First-principles data

WC predicts that Y4NO3 [No. 221] has a calculated energy band gap of 0.00 eV.

r²SCAN predicts that PtAg2In [I-4m2] has a resistivity ρ at 300 K of 5.9 μΩ·cm.

optB86b-vdW predicts that HgAt2 [No. 137] has an atomic volume of 43.3 Å^3/atom.

rVV10 predicts that ZnSnS2 [No. 26] has a calculated energy band gap of 0.00 eV.

PET-MAD-S 1.6+D3(BJ) (machine-learned potential) predicts that KTaN2 [No. 122] has a lowest q = 0 optical phonon frequency ν_opt (minus sign if imaginary) of 83.06 1/cm.

r²SCAN gives La2Zn2AsSbO2 [No. 99] (+2.4% (001) biaxial strain) a calculated energy band gap of 0.28 eV.

r²SCAN predicts that Y2PtAg [No. 225] has a lattice constant a of 7.084 Å, a density ρ of 8.984 g/cm^3 and a ⟨d_NN⟩ of 3.067 Å.

LDA gives Cu2HgGeSe2Te2 [No. 42] a density of states within about 0.2 eV of the Fermi energy of 0.104 states/eV per atom.

PBEsol predicts that Ruddlesden-Popper K3Zn2F7 (+2.4% (100) biaxial strain) has an ε(0) of 10.2.

r²SCAN gives chalcopyrite silver aluminum selenide [No. 122] (remark: without LO-TO splitting) a highest-frequency Γ mode without LO–TO splitting of 360 1/cm.

rev-vdW-DF2 predicts that LiRh2Si [Fm-3m] has a lowest q = 0 optical phonon frequency ν_opt (minus sign if imaginary) of 220.5 1/cm.

HSE06 gives CaCuGaAl2 [No. 107] (remark: without LO-TO splitting) a highest-frequency Γ mode without LO–TO splitting of 279 1/cm.

HSE06 gives GaB3N4 [No. 215] an atomic volume of 7.1 Å^3/atom.

r²SCAN predicts that TiNbGe [No. 25] has a resistivity ρ at 300 K of 30.5 μΩ·cm.

PET-MAD-S 1.6+D3(BJ) (machine-learned potential) predicts that CaSF6 [No. 5] (remark: doubtful: it relaxed to a cell whose proportions differ from the given one's by over 8%) has an isotropic shear modulus μ (Hill approximation) of 14.30 GPa, an aggregate Young's modulus Y (VRH) of 37.03 GPa, a Poisson's ratio (Voigt–Reuss–Hill average) of 0.294, a polycrystalline longitudinal elastic wave velocity v_l of 4.108 km/s, an isotropic aggregate V_S of 2.217 km/s and a θ_D^el of 311.2 K.

HSE06 predicts that Ba2TlSbO6 [I4/m] (at 12 GPa) has a lowest q = 0 optical phonon frequency ν_opt (minus sign if imaginary) of 60.26 1/cm.

LDA predicts that Cd2Sn2SSe2Te [Pmm2] (remark: without LO-TO splitting) has a highest-frequency Γ mode without LO–TO splitting of 189 1/cm.

r²SCAN gives Al4N3P [No. 156] (at p = 6 GPa) a density of states within about 0.2 eV of the Fermi energy of 0.036 states/eV per atom.

r²SCAN predicts that Zr2As [I4/mmm] (+2% uniaxial strain along [001]) (remark: without LO-TO splitting) has a highest-frequency Γ mode without LO–TO splitting of 287 1/cm.

PET-MAD-S 1.6 (machine-learned potential) gives CaLaIrGa [No. 38] an isotropic shear modulus μ (Hill approximation) of 25.35 GPa, an aggregate Young's modulus Y (VRH) of 65.88 GPa, a Poisson's ratio (Voigt–Reuss–Hill average) of 0.299, a polycrystalline longitudinal elastic wave velocity v_l of 3.469 km/s, an isotropic aggregate V_S of 1.856 km/s and a θ_D^el of 211.4 K.

HSE06 gives Sc6As2PS3 [No. 12] a density of states within about 0.4 eV of the Fermi energy of 0.323 states/eV per atom, a highest Γ-point phonon frequency of the simulation cell of 346.1 1/cm and a ΔE_mix vs. R-3m Sc2AsS and R-3m Sc2PS of 1.395 meV/atom.

PBEsol gives ZrNi4Sn [F-43m] a total EPC strength λ of 0.510 and a 300 K electron mean free path of 2.876 nm.

SevenNet-0 (machine-learned potential) gives Ti2TaSi2 [No. 127] an isotropic shear modulus μ (Hill approximation) of 72.39 GPa, an aggregate Young's modulus Y (VRH) of 189.2 GPa, a C11 of 275.6 GPa, a C12 of 125.9 GPa, a C13 of 122.4 GPa and a C33 of 199.2 GPa.

r²SCAN predicts that Ta4Pt3 [No. 191] has a resistivity ρ at 300 K of 31.7 μΩ·cm.

PBEsol on HSE06 bands with spin–orbit coupling gives Ga2AlN3 [No. 44] (+2% (001) biaxial strain) a direction-averaged μ_e at 300 K of 1271 cm²/(V s), a mean mobility of electrons parallel to the strained plane at T = 300 K of 1277 cm²/(V s), a μ_e,⊥(300 K) along the strain-plane normal of 1259 cm²/(V s), a p-type carrier mobility at 300 K (orientational average) of 78.23 cm²/(V s), a μ_h (strain-plane average, 300 K) of 70.08 cm²/(V s) and a component of the hole mobility tensor normal to the strained plane at 300 K of 94.51 cm²/(V s).

HSE06+D3(BJ) predicts that GaSnSe3 [No. 162] (+1.5% (0001) biaxial strain) has a calculated direct band gap of 1.053 eV, a strain energy E_s of 4.962 meV/atom and a mean in-plane normal stress in the tension-positive convention of 2.184 GPa.

PET-MAD-S 1.6 (machine-learned potential) predicts that ZnLuGaSe2STe [No. 1] has a lowest q = 0 optical phonon frequency ν_opt (minus sign if imaginary) of 46.96 1/cm.

LDA predicts that Y4CNS2 [P2/m] has a density of states within about 0.2 eV of the Fermi energy of 0.224 states/eV per atom.

RPA@r2SCAN gives bismuth antimonate [No. 88] an E_form of -1.41 eV atom⁻¹.

PBEsol gives Y3TaN4 [Cmmm] (on the lattice of Sc3TaN4) a ⟨d_NN⟩ of 2.154 Å and an average of the 6 shortest interatomic distances from the Y site of 2.247 Å.

rVV10 gives In2Ga4Te3SSe2 [No. 8] a bulk modulus of 24 GPa.

HISS predicts that Sr3VO4 [No. 13] has an atomic volume of 15.0 Å^3/atom.